| compound | case | method | remark | ¹⁷O QCC (C_Q) [MHz] |
|---|---|---|---|---|
| non-crystalline InGaZnO4 | O atom (bonded to 3 In and 1 Ga; 2.55 Å from the defect) at interstitial H (charge +1; as a hydroxyl; nearest metals In at 2.4 Å, Zn at 2.5 Å, Zn at 2.6 Å, In at 2.6 Å and Ga at 2.7 Å) | HSE06 on r2SCAN geometries | such values missed their lab check; a learned potential made the glass | 3.87 |